{"compound": "BaAg2", "space_group": "P6/mmm, no. 191", "system": "(11-22) surface", "method": "r2SCAN", "surface energy [J/m2]": 0.56}
{"compound": "Zr3Ag", "space_group": "Pm-3m, no. 221", "method": "r2SCAN+rVV10", "bulk modulus [GPa]": 103}
{"compound": "Li4Zn5In2SnN8", "space_group": "P-42m, no. 111", "method": "HSE06", "calculated band gap with spin-orbit coupling [eV]": 1.21, "density [g/cm³]": 5.86, "energy above competing phases [meV/atom]": 84}
{"compound": "Y2Si3O3N4", "space_group": "P-421m, no. 113", "system": "(201) surface", "method": "r2SCAN", "surface energy [J/m2]": 1.80}
{"compound": "Suzuki-type Li6MgBr8", "method": "r2SCAN", "shear modulus [GPa]": 16, "Young's modulus [GPa]": 40}
{"compound": "Ti3Ru3AsP2", "space_group": "Pnma", "system": "(100) surface", "method": "r2SCAN+rVV10", "work function [eV]": 4.13}
{"compound": "CoNi3Si8", "space_group": "C2/m, no. 12", "method": "PBEsol", "phonon-limited resistivity at 300 K along the best direction [μΩ cm]": 10.31, "ratio of the highest to the lowest resistivity by direction": 1.12, "phonon-limited resistivity at 77 K by Ziman's formula [μΩ cm]": 1.26, "rise of the phonon-limited resistivity with temperature at 300 K [% per K]": 0.400, "Drude lifetime of the electrons at 300 K [fs]": 22.0, "plasma energy in PBEsol [eV]": 4.54}
{"compound": "Ta5Sn2Ge", "space_group": "Cmcm", "method": "r2SCAN+rVV10", "net magnetic moment [μB/atom]": 0.00}
{"compound": "GeIr3Te2", "space_group": "P-3m1, no. 164", "method": "r2SCAN, intrinsic part, bands filled at 300 K", "spin Hall conductivity in r2SCAN [ħ/e S/cm]": 332, "spin Hall conductivity in r2SCAN with the spin along its own flow [ħ/e S/cm]": 104}
{"compound": "Zn2InPN4", "space_group": "Pmn21, no. 31", "method": "HSE06", "calculated least direct gap [eV]": 2.85, "density [g/cm³]": 6.00, "energy above competing phases [meV/atom]": -4}
{"compound": "InGa3As4", "space_group": "Pmn21, no. 31", "method": "r2SCAN", "formation energy [eV/atom]": -0.42}
{"compound": "C40 vanadium disilicide", "space_group": "P6422, no. 181", "system": "spin-orbit: if heavy", "method": "isotropic Eliashberg theory in r2SCAN", "superconducting temperature by isotropic Eliashberg theory in r2SCAN, with any correction for spin-orbit coupling [K]": 0.6}